Q: What does r2SCAN meta-GGA give for a (001)-oriented surface of ordered Sn₀.₂₅Ge₀.₇₅O₂ (space group Immm)?
A: The E_vac − E_VBM is 7.70 eV.

Q: What does r2SCAN+U give for Cr1 O6 Sc1 Te1 (space group P3̄1c)?
A: The largest local moment is 2.42 μ_B, the net magnetization is 0.00 T and the ferromagnetic stabilization energy relative to the lowest competing magnetic order is -7 meV per magnetic atom.

Task: estimate the HSE06+D3 result for KLi2TaTe4 (space group I-42m).
Answer: enthalpy of formation -0.69 eV/atom

Q: What does DFT (PBEsol) give for Be1 Ga2 O4 (space group I4̄2d)?
A: The bulk modulus is 129 GPa.